First-principles data

According to ωB97M-V/SMD//B3LYP-D4 with no outer waters, the aqueous conversion of [VO(C6H6O7)(OH)(H2O)] (distorted octahedral, singlet, ligand bound by 1 alcohol O and 2 carboxyl O, protonated at carboxyl O ×2) to [VO(C6H6O7)(OH)(H2O)] (octahedral, singlet, ligand bound by 1 alcohol O and 2 carboxyl O, protonated at carboxyl O ×2) (ligand, in any protonation state: citrate) (remark: not checked against measurements) has a standard Gibbs energy change at 25 °C of 11.8 kJ/mol.

According to DFT-PBEsol, the band of the antisymmetric Si-O stretch of OH bonded to Si (mixed with the bend of OH bonded to Si; one mode per cell) at the reacting site after the step O-H* + SiMe3Cl → O-SiMe3* + HCl on amorphous SiO2 with 4.1 OH/nm² (supercell cross-section 1.5 nm²) (remark: not checked against measurements; one small patch, and a learned potential made the glass; the product may have lower forms; rough, from few k-points) has an infrared intensity (per cell, summed over both in-plane directions) of 180 km/mol.